Simulation summary

We ran ωB97M-V/SMD//B3LYP-D4 on the first intermediate on the reaction path for Ga–N cleavage by HF2⁻(aq) in GaN modeled as the GaF2(H2O)-NHGa(OH)2(H2O) cluster (3 further explicit waters, etchant at 1 mol/L, a path on which the metal first binds the new group; at this point: with the bond whole and a new group other than water on the metal) and found that its WBI of the Ga–N bond to the leaving group is 0.44, its q_IAO(central Ga) is 1.34 e and its IAO-derived partial atomic charge on the N being displaced is -0.95 e.

When the second transition state in the aqueous cleavage of the Ga-N bond of GaF2(H2O)-NHGa(OH)2(H2O) (a cluster model of GaN) by H2O2 (keeping its O-O bond) (3 further explicit waters, etchant at 1 mol/L, a path on which the metal first binds the new group; at this point: Ga-N breaks) is calculated with ωB97M-V/SMD//B3LYP-D4, the WBI of the Ga–N bond to the leaving group is 0.10, the q_IAO(central Ga) is 1.41 e and the IAO-derived partial atomic charge on the N being displaced is -0.99 e.